Computed values

## GaN (gallium nitride), Be(Ga)-Si(Ga) pair, charge 0, Cs symmetry, local vibrational mode: the highest of 9, mainly a stretch of N-Si
r2SCAN meta-GGA results
share of the mode's kinetic energy (on an N 1.76 Å from the defect's Si): 0.58
share of the mode's kinetic energy (on the defect's Si): 0.24
share of the mode's kinetic energy (on the defect's Be): 0.04
angle of the motion from the c axis (for the defect's Si): 75 degrees

## O3≡Si• dangling bond near the SiO2/Si0.5Ge0.5(001) interface, with the Si0.5Ge0.5 pseudomorphically strained to Si, 3.6 Å into the amorphous SiO2 from interface 2, total charge 0, reaction: Si-H + H′2 → Si-H′ + HH′
r2SCAN + transition-state theory with a kT/h prefactor results
remark: one path at one site in one model; an end point may not be fully relaxed; the path dips below its end; the same calculation in HSE06 missed its lab check
log10 of the zero-point-corrected reverse rate per second (at 125 °C): -19.9
log10 of the zero-point-corrected reverse rate per second (at 400 °C): -6.2

## HfZrO4 (HZO) in Pc, N(i) defect, M_tot = 1 μ_B at q = +4, M_tot = 0 μ_B at q = +3, metastable state at q = +3
r2SCAN meta-GGA results
remark: one charge is never the lowest (negative U); one charge would lose its carrier to a band; from an extrapolated curve; such values missed their lab check
relaxation energy (charge +4, from the geometry of charge +3): 1.31 eV
Huang Rhys factor (charge +4, from the geometry of charge +3): 35

## oxygen vacancy in amorphous In–W–O (In:W = 14:1), avg. over sites
DD-PBE0 + transition-state theory with r2SCAN prefactors results
remark: a learned potential made the glass; not checked against measurements; only 8 of 24 sites gave a value; in r2SCAN it would probably ionise first at most sites; a larger cell would probably lower r2SCAN's barrier at most sites
log10 of the lowest-barrier hop's rate per second (charge 0, the vacancy moves, at 100 °C): -11.1
log10 of the lowest-barrier hop's rate per second (charge 0, the vacancy moves, at 250 °C): -4.0
log10 of the lowest-barrier hop's rate per second (charge 0, the vacancy moves, at 400 °C): -0.1

## C substituting for O, with F added, near the a-HfO2/a-In2O3 interface, 2.3 Å deep in a-In2O3, measured from interface 1
HSE06 hybrid DFT results
remark: one site in one model
net spin moment (charge state +5): 0.00 μB

## GaF3(01-12) at its sixfold site, reaction Ga* + 3 F* + 2 Si(CH3)3(OCH3)(g) → Ga vacancy + GaF(OCH3)2(g) + 2 SiF(CH3)3(g) at a top Ga atom (originally bonded to 6 F), 2.01 nm² cell
HSE06-D3(BJ)//r2SCAN+rVV10 results
remark: r2SCAN+rVV10 missed its lab check on which materials etch
overall reaction energy per atom removed: 3.55 eV

## monoclinic ZrO2 in P21/c, interstitial C, net spin 0 μB at charge 0 and 1 μB at charge -1, in a metastable form at charge 0
DD-r2SCAN + one-dimensional multiphonon theory with HSE06 coupling results
remark: one charge is never the lowest (negative U); a lower electronic state was found; such values missed their lab check badly, and real capture can be far faster
direct multiphonon capture cross-section at 300 K (electron capture at charge 0): 1.8e-15 cm²

## substitutional In on the Ta site in amorphous Ta50N32O18, unweighted average over sites
RPBE on r2SCAN geometries results
remark: not checked against measurements; a learned potential made the glass
substitution energy (against bulk In and bulk Ta): 2.41 eV

## the aqueous oxidation of the Si-Ge bond of SiH2(GeH3)-GeH3 (a cluster model of SiGe) by H2O2, 6 further explicit waters, etchant at 1 mol/L, multistep oxidation
ωB97M-V/SMD//B3LYP-D4 results
remark: this method missed its lab check; ωB97M-V's barriers for Ge and SiGe are far above those from measured etch rates
gas-phase electronic part of the Gibbs energy barrier at 25 °C: 72.7 kJ/mol
continuum solvation part of the Gibbs energy barrier at 25 °C: 3.6 kJ/mol
zero-point part of the Gibbs energy barrier at 25 °C: -4.0 kJ/mol
thermal enthalpy part of the Gibbs energy barrier at 25 °C: 0.1 kJ/mol
entropic (-TΔS) part of the Gibbs energy barrier at 25 °C: 52.4 kJ/mol

## AlN (aluminum nitride), Be(Al)-Be(Al) pair, charge -1, spin 1/2, about Cs symmetry, nucleus: Be with 4 N at 1.77 to 1.84 Å, part of the defect, 1.77 Å from the atom with the most spin
DD-PBE0 on HSE06 geometries results
isotropic ⁹Be hyperfine coupling a: 4.23 MHz
axial ⁹Be hyperfine coupling b (A∥ = a + 2b): -1.04 MHz
quadrupole coupling eQVzz/h of ⁹Be: 0.24 MHz
net spin on the atom (in its Voronoi cell): -0.006 electrons

## m-hafnium oxide, Ca(Hf)-H(i) pair, M_tot = 1 μ_B at q = -2, M_tot = 0 μ_B at q = -3, metastable state at q = -2
DD-r2SCAN results
remark: one charge is never the lowest (negative U); the pair isn't bound at some charges; the host also self-traps holes; such barriers missed their lab check, and real ones can be far lower
classical capture barrier from the configuration-coordinate curves (hole capture at charge -3): 0.98 eV
Marcus capture barrier (hole capture at charge -3): 0.27 eV

## InN(0001) with co-adsorbed H on surrounding sites, reaction H2O(g) + CH3* → OH* + CH4(g) (exchange with a surface group; the molecule's H atom bonds to the surface group's C atom, and the rest of the molecule stays on the surface) at a surface In atom, 0.75 ML H coverage, H on an adjacent In, 1.30 nm² surface cell
HSE06-D3(BJ)//r2SCAN+rVV10 results
remark: not checked against measurements
adsorption energy before reaction (negative if bound): -1.07 eV
reaction energy (from the separated reactants to the separated products): -0.76 eV
reaction energy (from the separated reactants to the adsorbed products, before desorption): -0.81 eV
desorption energy of the gaseous product: 0.05 eV